First-principles data

Calculations on CoRbO2 [C2/c] with r2SCAN+U yield a bulk modulus B of 48 GPa.

With r2SCAN+U, we obtain for Sr2BiFeO6 [C2/m] a bulk modulus B of 146 GPa.

With DFT-r2SCAN, we obtain for BiFeZr [F-43m] a bulk modulus B of 94 GPa.

With r2SCAN+rVV10, we obtain for ZnSO3·5H2O [P1] a bulk modulus B of 38 GPa.

Calculations on GaMn3Y2 [R-3m] with DFT-r2SCAN yield a bulk modulus B of 64 GPa.

Calculations on Sc2Mn2Lu2Tl3NaS10 [P3m1] with DFT-r2SCAN yield a bulk modulus B of 55 GPa.

With r2SCAN+U, we obtain for CdFe4V2O12 [P1] a bulk modulus B of 101 GPa.

With DFT-r2SCAN, we obtain for Ca4ScAsS4 [I4/mmm] a bulk modulus B of 67 GPa.

With DFT-r2SCAN, we obtain for Mn2CsP2 [I4/mmm] a bulk modulus B of 31 GPa.

With r2SCAN+U, we obtain for V3Al2O6 [Fddd] a bulk modulus B of 177 GPa.

With r2SCAN+U, we obtain for Rh2FeCuO5 [R3m] a bulk modulus B of 202 GPa.

Calculations on Au2BaSiS4 [I222] with DFT-r2SCAN yield a bulk modulus B of 34 GPa.

Calculations on Al4Pt6PdY [P-6m2] with DFT-r2SCAN yield a bulk modulus B of 168 GPa.

Calculations on TiScLa4LiO10 [P21] with DFT-r2SCAN yield a bulk modulus B of 100 GPa.

With r2SCAN+U, we obtain for Cr4Li3O8 [P1] a bulk modulus B of 130 GPa.

Calculations on Mg5VO6 [P-3m1] with r2SCAN+U yield a bulk modulus B of 169 GPa.

With r2SCAN+rVV10, we obtain for In2SrGe2As2 [R-3m] a bulk modulus B of 57 GPa.

With r2SCAN+rVV10, we obtain for CaLiB3As [I4/mmm] a bulk modulus B of 85 GPa.

With r2SCAN+U, we obtain for V2CrO5 [Cc] a bulk modulus B of 214 GPa.

With r2SCAN+rVV10, we obtain for cubic antiperovskite PbSr3O a bulk modulus B of 49 GPa.

Calculations on IrFe2Li3As3 [Pmmn] with DFT-r2SCAN yield a bulk modulus B of 64 GPa.

Calculations on Sr2NiO4 [I4/mmm] with DFT-r2SCAN yield a bulk modulus B of 125 GPa.

With DFT-r2SCAN, we obtain for Ca3ScTiO6 [R-3c] a bulk modulus B of 123 GPa.

Calculations on Pd3NiSe [P21] with DFT-r2SCAN yield a bulk modulus B of 150 GPa.